DFT results

a-InGaZnO<sub>4</sub> (low density, 4.75 g/cc), O atom (bonded to 2 In, 1 Ga and 1 Zn; 3.43 Å from the defect) at an O vacancy holding one H (charge -1; as H on metal; the missing O was bonded to 3 In; nearest metals In at 1.6 Å, In at 1.9 Å, In at 2.1 Å, Zn at 3.0 Å and Zn at 3.3 Å) by DFT-r2SCAN (remark: such values missed their lab check; a learned potential made the glass; it may ionize in a larger cell; metals trap two of the electrons, and in HSE06 such forms are almost never as stable as charge +1) → NQCC C_Q for ¹⁷O -2.49 MHz, EFG asymmetry parameter η 0.38